Computed values

We ran r²SCAN on Ag₂V [Cmcm] (remark: not the ground state; doubtful) and found that its bulk modulus is 93 GPa.
When Sn₃S₄Se₂ [C2/m] is calculated with SG4 (remark: doubtful: it includes the strain energy of another functional's geometry), the formation energy is -0.4 eV/atom.
We ran GGA-PBEsol on RuBaF₆ [R3̄m] and found that its bulk modulus is 55 GPa.
We ran r²SCAN on Cu₂Ti₂Si₂AsP [P4mm] and found that its formation energy is -0.6 eV/atom.